crystal, space group, case, functional, remark, result
a shorted capacitor of polar (Pca21) HfO2 (001) between Ti-ended TiN(111) electrodes, -, "8 cation planes thick, rock-salt TiN strained to fit the film, abrupt single-domain model, polarization counted from cubic fluorite, with 1/2 O added for each outermost cation at its top interface, polarized away from the top interface, at the interface that the polarization points toward", r2SCAN+rVV10, not checked against measurements, distance from the film's outermost cations to the electrode's first plane 2.59 Å; buckling of the electrode's first plane 0.26 Å; Bader charge of the nearer half of the electrode 4.06 e/nm²; mean Bader charge of the film's outermost O -1.34 e; greatest height of the film's O beyond its outermost cations 1.38 Å
acetic acid adsorbed on bare amorphous HfO2, -, "coverage 0.84 per nm², intact", r2SCAN+rVV10, "one small patch, and a learned potential made the glass; at best metastable, as a reacted form is lower in r2SCAN+rVV10", "shortest bond from adsorbate O to surface Hf 2.18 Å; shortest hydrogen bond (O-H···O, from the adsorbate's H to the acceptor) 1.54 Å; largest change in O-H bond length on adsorption 0.063 Å; largest change in C-O bond length on adsorption -0.046 Å; largest change in C-C bond length on adsorption -0.017 Å"
"Sr- and W-codoped o-Hf₀.₅Zr₀.₅O₂ (Pca2₁), Sr at 6.25% and W at 6.25% of the cation sublattice", -, "stress-free, one quasi-random Hf14Zr14Sr2W2O64 cell", hybrid DFT (HSE06), -, mean static permittivity (at fixed strain) 26.6; static permittivity along the long axis a (at fixed strain) 21.3; static permittivity along b (at fixed strain) 29.6; static permittivity along the polar axis c (at fixed strain) 28.8
amorphous In-Zn oxide (In:Zn = 1:5), -, "Zn atom (with a share of the trapped electrons; neighbours O at 1.98, 2.06 and 2.09 Å; nearest metal Zn at 2.60 Å; 1.67 Å from the defect) at an O vacancy (charge 0; the missing O was bonded to 1 In and 3 Zn; nearest metals Zn at 1.7 Å, Zn at 1.7 Å, Zn at 1.7 Å, In at 2.5 Å and In at 3.4 Å)", r2SCAN ΔSCF, not checked against measurements; a learned potential made the glass, core-level Zn 2p binding-energy shift (relative to its element's mean in the defect-free film) 0.09 eV
reaction Hf(N(CH3)2)4* + H* → Hf(N(CH3)2)3* + HN(CH3)2* on Si-terminated HfSi(210) (axes b < c < a), -, -, harmonic transition-state theory on rev-vdW-DF2, "this method missed its lab check on barriers; the saddle is only one stage's, and another may be higher; DFT didn't follow the whole path", "log10 of the forward rate constant in s⁻¹ (200 °C, per site at unit coverages) 2.1; log10 of the forward rate constant in s⁻¹ (300 °C, per site at unit coverages) 4.0; log10 of the forward rate constant in s⁻¹ (400 °C, per site at unit coverages) 5.4; log10 of the backward rate constant in s⁻¹ (300 °C, per site at unit coverages) -4.3"
cubic ZrC, No. 225, "vacancy-mediated migration of Os, on Zr's site, paired with a vacancy of Zr", DFT (r2SCAN), not checked against measurements, solute-vacancy binding energy (positive if they attract) 1.83 eV
surface reaction Ti(CH₃)₂_ads → Ti(CH₃)_ads + CH₃_ads at the Si/Ti-terminated (0001) surface of Ti₅Si₃, -, -, harmonic transition-state theory on rev-vdW-DF2, this method missed its lab check on barriers; the program warned about an electronic state, "log10 of the forward rate constant in s⁻¹ (200 °C) 6.0; log10 of the forward rate constant in s⁻¹ (300 °C) 7.1; log10 of the forward rate constant in s⁻¹ (400 °C) 7.9; log10 of the backward rate constant in s⁻¹ (300 °C, per site at unit coverages) 2.8"
MoO₂Cl₂(a) → MoO₂Cl(a) + Cl(a) on the Mo(110) surface with a preadsorbed aluminum density of 14.3 atoms/nm², -, 1.12 nm² cell, harmonic transition-state theory on rev-vdW-DF2, "this method missed its lab check on clean surfaces' barriers; it may split as it lands; may be too fast, as any rise to the separated fragments isn't counted", log10 of the forward rate constant in s⁻¹ (200 °C) 10.5; log10 of the forward rate constant in s⁻¹ (300 °C) 10.9; log10 of the forward rate constant in s⁻¹ (400 °C) 11.2
amorphous In-Zn-O with In:Zn = 1:1, -, "In atom (bonded to 5 O; 3.34 Å from the defect) at an O vacancy (charge +2; the missing O was bonded to 3 In and 1 Zn; nearest metals Zn at 1.8 Å, In at 2.5 Å, In at 2.7 Å, In at 2.7 Å and Zn at 3.0 Å)", LAK on r2SCAN geometries, "such values missed their lab check, which had only other elements; a learned potential made the glass; includes a lasting rearrangement of the glass", quadrupole coupling C_Q of ¹¹⁵In -98 MHz
cubic C, No. 227, "Ni at a substitutional site (Ni_C), charge +2, no free-carrier scattering, 1e20 defects/cm³", PBEsol (partly with r2SCAN force constants) + T-matrix and Boltzmann transport, "the same calculation in r2SCAN missed its lab check on dopants that give free carriers; from a small supercell, whose images affect the defect strongly", reduction of the lattice thermal conductivity at 300 K 74 %; added thermal resistivity at 300 K 1.2 m K/kW
"MoOCl₄(ads) → MoCl₄(ads) + O(ads) on Si-terminated Mo₃Si(110), CH₃-precovered at 5.9 nm⁻²", -, 1.35 nm² cell, rev-vdW-DF2, "this method missed its lab check on clean surfaces' barriers; the layer rearranges into a higher form than its reference, and a lower one may exist", "activation barrier from the adsorbed reactant 0.66 eV; energy of the transition state relative to the gas-phase reactant -1.68 eV; energy of the transition state less that on the clean surface, both relative to the gas 1.33 eV"
3C-SiC (F-43m) with Pb on 6.25% of the C sites (3.0×10²¹ cm⁻³), -, "periodic array of neutral dopants, at the undoped r2SCAN lattice, no spin-orbit coupling", HSE06 on r2SCAN geometries, not checked against measurements; the doped cell is a semimetal; the valence band edge is ill-defined, theoretical mean energy of the Pb p level in the gap (above the valence band edge) 0.91 eV; theoretical bottom of the Pb p level in the gap (above the valence band edge) 0.86 eV; theoretical top of the Pb p level in the gap (above the valence band edge) 0.96 eV; filling of the Pb p level in the gap 100 %; share on Pb of the Pb p level in the gap 33 %